Calculated properties

Q: What does r2SCAN give for trigonal AgC2N3?
A: The calculated smallest direct gap is 3.725 eV.